substitutionally Al-doped Σ5 (210)[001] symmetric tilt GB in fcc Cu, boundary decorated with one Al atom per 0.14 nm², elongated along its normal at 0 K with the cross-section held fixed, bicrystal cell of 30 sites, smallest width 3.6 Å, interboundary distance 12 Å | PBEsol (remark: not checked against measurements; too small to tell from the scatter between runs) | change in peak tensile stress relative to the pristine grain boundary: -5.8 %